Within LAK on r2SCAN geometries, an O atom (bonded to 2 In, 1 Ga and 1 Zn; 2.91 Å from the defect) at interstitial H (charge -1; as H on metal; nearest metals Ga at 1.9 Å, In at 1.9 Å, Ga at 3.0 Å, Ga at 3.2 Å and Ga at 3.3 Å) in amorphous In-Ga-Zn oxide (In:Ga:Zn = 2:3:1) (remark: such values missed their lab check; a learned potential made the glass; usually not the lowest form at this charge) is found to have a NQCC C_Q for ¹⁷O of 5.47 MHz. Within HSE06 on r2SCAN geometries, an O atom (bonded to 3 Ga; 3.01 Å from the defect) at interstitial H (charge -1; as a hydroxyl; nearest metals Ga at 2.3 Å, Ga at 2.3 Å, Ga at 2.4 Å, Ga at 2.5 Å and Ga at 2.9 Å) in amorphous Ga2O3 (remark: such values missed their lab check; a learned potential made the glass; metals trap two of the electrons; includes a lasting rearrangement of the glass) is found to have a NQCC C_Q for ¹⁷O of 6.21 MHz.